Calculated properties

crystal & system & method & remark & ¹⁷O quadrupole coupling constant (C_Q) [MHz] \\
\hline
low-density amorphous InGaZnO$_4$ (5.24 g/cm³) & O atom (bonded to 1 In, 2 Ga and 1 Zn; 2.82 Å from the defect) at interstitial H (charge +1; as a hydroxyl; nearest metals Ga at 2.5 Å, Ga at 2.6 Å, Zn at 2.6 Å, In at 2.7 Å and Ga at 2.9 Å) & LAK on r2SCAN geometries & such values missed their lab check; a learned potential made the glass & -2.47 \\
amorphous In-Ga-Zn oxide (In:Ga:Zn = 3:2:1) & O atom (bonded to 3 In and 1 Zn; 2.55 Å from the defect) at interstitial H (charge +1; as a hydroxyl; nearest metals In at 2.5 Å, In at 2.7 Å, In at 2.7 Å, In at 2.9 Å and Ga at 2.9 Å) & HSE06 on r2SCAN geometries & such values missed their lab check; a learned potential made the glass & 3.45 \\
amorphous oxide with a metal composition of In:Ga:Zn = 2:1:2 & O atom (bonded to 1 In, 1 Ga and 1 Zn at 1.82 to 2.13 Å), sample 2, generated by quenching, no defect introduced & LAK on r2SCAN geometries & such values missed their lab check; a learned potential made the glass & 4.81 \\
amorphous oxide with a metal composition of In:Ga:Zn = 2:3:1 & O atom (bonded to 1 In and 2 Ga; to 3 Ga without the defect; 2.52 Å from the defect) at interstitial H (charge -1; as H on metal; nearest metals Ga at 1.5 Å, Ga at 1.9 Å, Ga at 3.1 Å, Ga at 3.6 Å and In at 3.8 Å) & HSE06 on r2SCAN geometries & such values missed their lab check; a learned potential made the glass; usually not the lowest form at this charge; includes a lasting rearrangement of the glass & 2.66 \\